Computed values

| Formula | Symmetry | Case | Method | Remark | Result |
|---|---|---|---|---|---|
| WGe2 | P6_222, no. 180 | - | r2SCAN meta-GGA | without LO-TO splitting | top optical phonon 252 cm-1 |
| HfRePtSe6 | P3m1 | on the lattice of HfZrPtSe6 | r2SCAN meta-GGA | - | density of states within about 0.2 eV of the Fermi level 0.174 states/eV per atom; spin polarisation near the Fermi level -12.19 %; largest spin moment on one atom 2.197 μB |
| Ta2GeSi3 | C2, no. 5 | - | DFT (PBEsol) | - | energy of formation -0.46 eV/atom |
| BiSbO3 | Pna21 | +1.5% uniaxial strain along [100] | DFT (PBEsol) | - | energy relative to the unstrained cell 0.729 meV/atom; uniaxial stress, positive in tension 0.918 GPa |
| AlInGa2S4Se2 | P1 | +1.6% uniaxial strain along [010] | HSE06 hybrid DFT | - | computed smallest direct gap 1.792 eV; energy relative to the unstrained cell 0.817 meV/atom; uniaxial stress, positive in tension 0.664 GPa |
| BeZnSe2 | Pna21 | at 1.5 GPa | DFT (PBEsol) | - | static permittivity 8.9 |
| Zr2InS4 | P2/m | - | DFT (PBEsol) | - | bulk modulus 39 GPa |
| TaMoIr2 | Cmmm, no. 65 | - | PET-OMAD-S (machine-learned potential) | without LO-TO splitting | top optical phonon 214 cm-1 |
| CaTl2I4 | C2/m, no. 12 | - | DFT-LDA | doubtful: it includes the strain energy of another functional's geometry | energy of formation -1.28 eV/atom |
| TaNb2MoCo2 | Fmm2, no. 42 | - | GAM | - | energy of formation -0.02 eV/atom |
| WTi4C5 | I4/m | - | MS-PBEl | doubtful: it includes the strain energy of another functional's geometry | energy of formation -0.76 eV/atom |
| Na4BaP2 | R-3m, no. 166 | - | PET-MAD-S 1.6 (machine-learned potential) | without LO-TO splitting | top optical phonon 254 cm-1 |
| Sc2TeSe3 | P1, no. 1 | - | HSE06 hybrid DFT | - | mean electron mass 0.44 m_e |
| Ba2OsBiO6 | R-3, no. 148 | pressurized to 6 GPa | r2SCAN meta-GGA | not the ground state | net moment 0.30 μB/atom |
| SrPd2In5 | Immm, no. 71 | - | MACE-MPA-0 (machine-learned potential) | - | bulk modulus 53 GPa |
| Zn3CdAt8 | P-3m1, no. 164 | - | r2SCAN+D3(BJ) | doubtful | mean electron mass 0.14 m_e |
| Cd4SSe2Te | Cm, no. 8 | - | Stillinger-Weber (force field) | - | bulk modulus 52 GPa |
| LuScO4 | Cm | - | SevenNet-0 (machine-learned potential) | - | bulk modulus 118 GPa |
| TaNbCo2Si2 | P-4m2 | - | r2SCAN meta-GGA | - | volume 14.6 Å³/atom |
| Hf2SnAs3 | P-4m2, no. 115 | with the lattice vectors of Hf2GeAs3 | HSE06 hybrid DFT | - | density of states within about 0.2 eV of the Fermi level 0.214 states/eV per atom |
| Cs2MgI2Cl2 | I4/mmm, no. 139 | -0.75% uniaxial deformation along [100] | r2SCAN meta-GGA | - | energy relative to the unstrained cell 0.133 meV/atom; uniaxial stress, positive in tension -0.152 GPa |
| α-NbPd3 | - | - | vdW-DF3-opt1 | - | density of states within about 0.2 eV of the Fermi level 0.483 states/eV per atom; mean Fermi velocity 4.519 10⁵ m/s |
| InBiO2 | P6_3/mmc, no. 194 | (11-20) plane strained biaxially by -3.6%, remaining dimensions unchanged | HSE06 hybrid DFT | - | lowest optical phonon at the zone centre (negative if imaginary) 20.87 cm⁻¹ |
| CsKH2 | R3m, no. 160 | - | DFT (PBEsol) | - | bulk modulus 12 GPa |
| Cs3LaSc2S6 | Cm, no. 8 | - | HSE06 hybrid DFT | - | computed smallest direct gap 3.413 eV |
| InAl2As2P | Pm, no. 6 | - | r2SCAN0 | - | computed smallest direct gap 3.083 eV |
| Ta2NbAsP2 | Amm2, no. 38 | - | LAK | doubtful: it includes the strain energy of another functional's geometry | energy of formation -0.84 eV/atom |
| SrMg2PtGa | I4mm, no. 107 | - | r2SCAN meta-GGA | - | resistivity times mean free path, ρλ (along c) 12.23 10⁻¹⁶ Ω m² |
| Lu2BiSbO8 | C2, no. 5 | - | SevenNet-0 (machine-learned potential) | - | volume 12.7 Å³/atom |
| Hf2CrMn3 | R-3m, no. 166 | - | DFT (PBEsol) | - | transverse speed of sound in a polycrystal 2.420 km/s; elastic Debye temperature 337.7 K |
| CuTi2As3 | P-4m2, no. 115 | - | HSE06 hybrid DFT | - | volume 15.9 Å³/atom |
| ZrInSn | Cmcm, no. 63 | - | SevenNet-0 (machine-learned potential) | - | lowest optical phonon at the zone centre (negative if imaginary) 11.01 cm⁻¹ |